Simulation summary

- SnPb3Se4, sheet: MACE-MPA-0 (machine-learned potential) energy of mixing from SnSe and PbSe as such sheets -2.325 meV/atom
- Sn3PbSe4, two-dimensional (2D) nanosheet: MACE-MPA-0 (machine-learned potential) energy of mixing from SnSe and PbSe as such sheets -0.757 meV/atom
- SnPbSe2, sheet: WC (remark: doubtful: it includes the strain energy of another functional's geometry) energy of mixing from SnSe and PbSe as such sheets 2.087 meV/atom